HSE predicts that triclinic sodium americium fluoride Na2AmF6 (P-1) has a computed Eg of 3.23 eV.

HSE predicts that KIF2 (R-3m) has a computed Eg of 3.07 eV.